[PBEsol] Mo-Nb-Ru-Cu compound Mo2NbRu2Cu (#99): crystal density = 10.56 g/cm3, nearest-neighbor distance averaged over all atoms = 2.695 angstrom, cell length a = 2.750 angstrom, c-axis lattice parameter = 11.45 angstrom, first-shell ⟨d⟩ at the Mo site = 2.808 angstrom
[r2SCAN] Si2Ge3 (#160): crystal density = 4.211 g/cm3, nearest-neighbor distance averaged over all atoms = 2.398 angstrom, cell length a = 3.941 angstrom, c-axis lattice parameter = 48.22 angstrom, average of the 4 shortest interatomic distances from the Si site = 2.401 angstrom